Simulation summary

## Ir(111) with adsorbed SiH(CH₃)₂
optB88-vdW//rev-vdW-DF2 results
remark: the same calculation in rev-vdW-DF2 missed its lab check; some starts fell apart, so it may be short-lived
formation energy relative to CH₄(g), SiH₄(g) and H₂(g): -0.89 eV

## interstitial O in amorphous In-Zn-O with an In/Zn atomic ratio of 2/1, at a site where it rests at charge 0 as a peroxide ion, with O bonded to In at 2.21 Å, In at 2.27 Å, In at 2.27 Å, and O bonded to In at 2.09 Å, In at 2.36 Å, In at 2.64 Å, Fermi level at the conduction band minimum, against ½O2
DD-PBE0 results
remark: a learned potential made the glass; not checked against measurements, and a related check on crystals missed; one site in one model
E_f (q = 0): 0.96 eV
E_f (q = -2): -1.08 eV

## adsorbed OSiO on the Ni-terminated (100) surface of δ-Ni₂Si (axis convention b < a < c)
optB88-vdW//rev-vdW-DF2 results
remark: the same calculation in rev-vdW-DF2 missed its lab check
formation energy relative to H₂O(g), SiH₄(g) and H₂(g): -1.88 eV

## near-interfacial V_O in model 2 of an amorphous SiO₂/InGaZnO₄ bilayer, both layers amorphous, z = 5.7 Å into a-SiO₂ (z = 0 at interface 2), bonding neighbors: 2 Si, EF = 0 at the a-InGaZnO₄ VBM, O₂ molecules as chemical potential reference
DFT-r2SCAN results
remark: one site in one model; not checked against measurements
E_f (q = +2): 2.43 eV
E_f (q = 0): 5.93 eV